Computed values

When the (110) surface plane of Hf1 Ir2 Mg1 [P4/mmm] (11.4 Å thin film) is calculated with DFT-LDA (remark: doubtful: it includes the strain energy of another functional's geometry), the E_surf is 2.55 J/m².

We ran r²SCAN on the (010) surface plane of Be2 Se3 Zn1 [Cc] (16.9 Å thin film) and found that its E_surf is 0.49 J/m².

We ran r²SCAN on the (100) surface plane of As2 K1 O1 Rb1 Sc2 [I4mm] (10.8 Å thin film) and found that its E_surf is 0.95 J/m².

When the (11-20) surface plane of Bi1 Lu1 O2 [R-3m] (6.8 Å thin film) is calculated with r²SCAN+D3(BJ) (remark: doubtful: it includes the strain energy of another functional's geometry), the E_surf is 1.19 J/m².

When the (100) surface of TiVO4 [Pmma] (7.6 Å film) is calculated with DFT-LDA (remark: doubtful: it includes the strain energy of another functional's geometry), the E_surf is 0.90 J/m².

We ran DFT-LDA on the (110) surface of BaTa2O6 [C2/m] (14.3 Å film) (remark: doubtful: it includes the strain energy of another functional's geometry) and found that its E_surf is 0.84 J/m².

When the (001) surface plane of Ag2 S1 [P212121] (3.5 Å thin film) is calculated with HSE (remark: doubtful: it includes the strain energy of another functional's geometry), the E_surf is 0.29 J/m².

When the (0001) surface plane of Co9 Nb1 Ta2 [R-3m] (18.5 Å thin film) is calculated with HSE (remark: doubtful: it includes the strain energy of another functional's geometry), the E_surf is -0.48 J/m².

We ran GGA-PBEsol on the (100) surface plane of Ca1 Ga2 In2 [I4/mmm] (6.8 Å thin film) and found that its E_surf is 0.62 J/m².

We ran HSE on the (010) surface plane of Al1 Ca1 Si1 Zn2 [Imm2] (12.3 Å thin film) (remark: doubtful: it includes the strain energy of another functional's geometry) and found that its E_surf is 0.96 J/m².

When the (110) surface of HfRuCoAl [F-43m] (4.3 Å film) is calculated with HSE (remark: doubtful: it includes the strain energy of another functional's geometry), the E_surf is 2.50 J/m².

When the (100) surface plane of Cl5 Cs1 Pb2 [Immm] (4.3 Å thin film) is calculated with HSE, the E_surf is 0.09 J/m².

We ran vdW-DF-cx on the (110) surface plane of Ge1 N2 Sr1 [I-42d] (4.0 Å thin film) (remark: doubtful: it includes the strain energy of another functional's geometry) and found that its E_surf is 1.26 J/m².

When the (11-20) surface plane of ordered In0.25Al0.75As0.5Sb0.5 [P3m1] (4.2 Å thin film) is calculated with optB88-vdW (remark: doubtful: it includes the strain energy of another functional's geometry), the E_surf is 0.48 J/m².

When the (100) surface plane of ordered In0.8Al0.2P0.6Sb0.4 [I-4m2] (8.6 Å thin film) is calculated with AM05 (remark: doubtful: it includes the strain energy of another functional's geometry), the E_surf is 0.55 J/m².

When the (010) surface plane of Lu1 O6 Sc1 Y2 [P21/c] (8.2 Å thin film) is calculated with HSE, the E_surf is 1.36 J/m².

When the (100) surface plane of Fe2 Ni1 Pd1 [I4/mmm] (9.0 Å thin film) is calculated with rMS-RPBEl (remark: doubtful: it includes the strain energy of another functional's geometry), the E_surf is 2.16 J/m².

When the (101) surface plane of Au1 Cu4 [I4/mmm] (10.7 Å thin film) is calculated with PET-OMat-S (machine-learned potential), the E_surf is 1.33 J/m². In the lab, Cu0.8Au0.2 (alloy) shows a mean surface energy of 1.16 J/m² (1123 K).

When the (010) surface plane of Ag1 Co1 La2 [P21/m] (4.5 Å thin film) is calculated with r²SCAN, the E_surf is 0.75 J/m².

We ran SevenNet-l3i5 (machine-learned potential) on the (11-20) surface plane of Ba1 Cu1 Sr2 [R-3m] (10.9 Å thin film) and found that its E_surf is 0.22 J/m².

We ran r²SCAN on the (10-11) surface of Cu3Al2 [R-3m] (7.0 Å film) and found that its E_surf is 1.40 J/m².

When the (110) surface plane of Ba3 Ge4 Pd2 [C2/m] (11.9 Å thin film) is calculated with HSE12s (remark: doubtful: it includes the strain energy of another functional's geometry), the E_surf is 0.71 J/m².

When the (001) surface plane of Ge1 Hf1 [Fm-3m] (5.4 Å thin film) is calculated with HSE (remark: doubtful: it includes the strain energy of another functional's geometry), the E_surf is 1.05 J/m².

When the (110) surface of CoNi3Cu2 [P4mm] (3.5 Å film) is calculated with PET-OMat-S (machine-learned potential), the E_surf is 2.13 J/m².

We ran HSE on the (100) surface plane of Bi1 Cd1 Cl1 S2 [C2/m] (12.7 Å thin film) and found that its E_surf is 0.32 J/m².

We ran optB86b-vdW on the (10-10) surface plane of Hf2 Se1 [P63/mmc] (11.8 Å thin film) (remark: doubtful: it includes the strain energy of another functional's geometry) and found that its E_surf is 2.34 J/m².

When the (110) surface plane of Fe2NiGa inverse Heusler alloy (8.0 Å thin film) is calculated with r²SCAN, the E_surf is 1.96 J/m².

When the (11-20) surface of BaGeOsO6 [P312] (7.7 Å film) is calculated with HSE, the E_surf is 0.36 J/m².

We ran DFT-LDA on the (100) surface plane of S2 Sc3 Se1 [Immm] (3.7 Å thin film) (remark: doubtful: it includes the strain energy of another functional's geometry) and found that its E_surf is 1.22 J/m².

We ran DFT-LDA on the (101) surface plane of ordered Ba2.5Ca0.5Mg2 [P4/mmm] (16.7 Å thin film) (remark: doubtful: it includes the strain energy of another functional's geometry) and found that its E_surf is 0.77 J/m².

We ran optB88-vdW on the (101) surface plane of Al1 Hf5 Pb2 [I4/mcm] (12.3 Å thin film) (remark: doubtful: it includes the strain energy of another functional's geometry) and found that its E_surf is 1.57 J/m².

When the (10-11) surface of AlB2-type HfB2 [P6/mmm] (6.4 Å film) is calculated with PET-OMat-S (machine-learned potential), the E_surf is 2.70 J/m².